[HSE06] cubic Ba3O5Pb (P-43m): calculated bandgap energy = 1.93 eV
[HSE06] orthorhombic Br3InMg (010) surface (Pnma), 5.9 Å film: calculated bandgap energy = 4.17 eV